DFT results

SOGGA run on ZnCdHg₃S₂Te₃ in Pm, biaxially strained by -1% in the (001) plane finished: volume = 28.5 Å³/atom
PET-OMAD-S (machine-learned potential) run on LaCuTiO₄ in P4/nmm, at a pressure of 9 GPa (remark: doubtful: it relaxed to a cell whose proportions differ from the given one's by over 8%) finished: volume = 11.6 Å³/atom
PET-MAD-S 1.6 (machine-learned potential) run on Ga₄Al₃As₇ in R3, at a pressure of 2 GPa finished: volume = 22.2 Å³/atom
optB88-vdW run on CsTlF₂ in Amm2 (remark: doubtful: it relaxed to a cell whose proportions differ from the given one's by over 8%) finished: volume = 25.0 Å³/atom
DFT (PBEsol) run on Zn₂GeSiAs₄ in I-42m finished: volume = 21.9 Å³/atom
MACE-MPA-0 (machine-learned potential) run on Ga₃BP₄ in Amm2 finished: volume = 18.4 Å³/atom
PET-OMat-S (machine-learned potential) run on La₈Sb₃As₂S₃ in C2/m, under uniaxial strain of -1% in the [001] direction finished: volume = 30.1 Å³/atom
DFT (PBEsol) run on Au₂Pt₇ in P-31m finished: volume = 15.4 Å³/atom
SOGGA11 run on TiNb₂Si₃Ge₃ in C2 finished: volume = 15.9 Å³/atom
MACE-MPA-0 (machine-learned potential) run on Mn2CoGe in P4/mmm, -3% biaxial strain in the (001) plane finished: volume = 11.8 Å³/atom
MACE-MPA-0 (machine-learned potential) run on ScPbIO₆ in P312 finished: volume = 15.4 Å³/atom
PET-OMAD-S (machine-learned potential) run on LiAlSe₂ in I-42d finished: volume = 22.9 Å³/atom